First-principles data

r²SCANh predicts that tetragonal Zn₈Ge₃Si₄CP₁₆ (space group I4̄) has a total magnetic moment per atom of 0.00 μ_B/atom.